Formula	Method	Remark	Result
dissociation of adsorbed SiO into adsorbed O and Si on Al/Rh-terminated RhAl(110)	harmonic transition-state theory on r²SCAN+rVV10//rev-vdW-DF2	the same calculation in rev-vdW-DF2 missed its lab check on barriers	log10 of the forward rate constant in s⁻¹ at 200 °C 5.2; log10 of the forward rate constant in s⁻¹ at 300 °C 6.5; log10 of the forward rate constant in s⁻¹ at 400 °C 7.5; log10 of the reverse rate coefficient in s⁻¹ per surface site at 300 °C, for unit coverages of the reacting species 10.0; log10 of the reactive sticking coefficient at 300 °C 0.0
surface decomposition of SiClI2* to SiI2* + Cl* on the Si termination of TiSi2(111) in the C54 phase	harmonic transition-state theory on rev-vdW-DF2	this method missed its lab check on barriers	log10 of the forward rate constant in s⁻¹ at 200 °C 10.1; log10 of the forward rate constant in s⁻¹ at 300 °C 10.6; log10 of the forward rate constant in s⁻¹ at 400 °C 10.9; log10 of the reverse rate coefficient in s⁻¹ per surface site at 300 °C, for unit coverages of the reacting species 10.9
the reaction N2H4* → NH2NH* + H* on Rh(111)	harmonic transition-state theory on rev-vdW-DF2	this method missed its lab check on barriers	log10 of the forward rate constant in s⁻¹ at 200 °C 5.9; log10 of the forward rate constant in s⁻¹ at 300 °C 7.1; log10 of the forward rate constant in s⁻¹ at 400 °C 8.0; log10 of the reverse rate coefficient in s⁻¹ per surface site at 300 °C, for unit coverages of the reacting species 3.1; log10 of the reactive sticking coefficient at 300 °C 0.0
elementary step cyclo[C(CH2)CHCHCHCH]* → cyclo[C(CH)CHCHCHCH]* + H* on the Ru(0001) surface	harmonic transition-state theory on RPBE//rev-vdW-DF2	-	log10 of the forward rate constant in s⁻¹ at 200 °C 5.5; log10 of the forward rate constant in s⁻¹ at 300 °C 6.8; log10 of the forward rate constant in s⁻¹ at 400 °C 7.7; log10 of the reverse rate coefficient in s⁻¹ per surface site at 300 °C, for unit coverages of the reacting species 8.2; log10 of the reactive sticking coefficient at 300 °C 0.0
bond scission in MoO(H2O)N* to give MoON* and H2O* on a β-Mo2N(001) slab terminated by Mo and N atoms	harmonic transition-state theory on r²SCAN+rVV10//rev-vdW-DF2	the same calculation in rev-vdW-DF2 missed its lab check on barriers	log10 of the forward rate constant in s⁻¹ at 200 °C 6.8; log10 of the forward rate constant in s⁻¹ at 300 °C 7.9; log10 of the forward rate constant in s⁻¹ at 400 °C 8.6; log10 of the reverse rate coefficient in s⁻¹ per surface site at 300 °C, for unit coverages of the reacting species 9.3
the reaction CHNC* + O* → CNC* + OH* on Co(0001)	harmonic transition-state theory on r²SCAN+rVV10//rev-vdW-DF2	the same calculation in rev-vdW-DF2 missed its lab check on barriers	base-10 logarithm of the per-site forward rate constant in s⁻¹ at 200 °C and unit coverages 1.6; base-10 logarithm of the per-site forward rate constant in s⁻¹ at 300 °C and unit coverages 3.6; base-10 logarithm of the per-site forward rate constant in s⁻¹ at 400 °C and unit coverages 5.1; log10 of the reverse rate coefficient in s⁻¹ per surface site at 300 °C, for unit coverages of the reacting species 6.1
the reaction RuCl2* → RuCl* + Cl* on Al-terminated RuAl(100)	harmonic transition-state theory on optB88-vdW//rev-vdW-DF2	the same calculation in rev-vdW-DF2 missed its lab check on barriers	log10 of the forward rate constant in s⁻¹ at 200 °C 9.8; log10 of the forward rate constant in s⁻¹ at 300 °C 10.3; log10 of the forward rate constant in s⁻¹ at 400 °C 10.7; log10 of the reverse rate coefficient in s⁻¹ per surface site at 300 °C, for unit coverages of the reacting species 4.5
surface reaction Sc(N(CH3)2)(ads) → Sc(ads) + N(CH3)2(ads) on Al3Sc(111), Al/Sc-terminated	harmonic transition-state theory on RPBE//rev-vdW-DF2	-	log10 of the forward rate constant in s⁻¹ at 200 °C 0.2; log10 of the forward rate constant in s⁻¹ at 300 °C 2.5; log10 of the forward rate constant in s⁻¹ at 400 °C 4.1; log10 of the reverse rate coefficient in s⁻¹ per surface site at 300 °C, for unit coverages of the reacting species 10.7